Simulation summary

[HSE06 hybrid DFT] TiAg2Cu3Al4 [Cm], Li substituting for Ag (13-fold site), 1 in 6: substitution energy = -0.33 eV